Compound & Space group & System & Functional & Remark & Length of the most stretched B–P bond at 30% tensile strain [Å] & Length of the most stretched B–P bond at 32.5% tensile strain [Å] & Length of the most stretched B–P bond at 35% tensile strain [Å] & Length of the most stretched B–P bond at 37.5% tensile strain [Å] & Length of the most stretched B–P bond at 40% tensile strain [Å] \\
\hline
BP & F-43m, no. 216 & under [100] uniaxial tensile stress & DFT-r2SCAN & past the first instability in r2SCAN & 2.173 & 2.193 & 2.211 & 2.231 & 2.246 \\